Computed values

Compound; Space group; System; Functional; Conduction band minimum below the vacuum level [eV]
Pb3SnS4 (lead tin sulfide); R-3m; (10-10) face, 6.0 Å thick; DFT (r2SCAN); 4.19
Ca-Rh-Bi compound CaRhBi; Pnma; (100) face, 3.6 Å thick; DFT (PBEsol); 3.39